Simulation summary

1. CuGaSnSe₄ (I4̄): r²SCAN and r²SCAN+rVV10 refractive index for light polarized perpendicular to the c axis 3.016, refractive index for light polarized along the c axis 3.062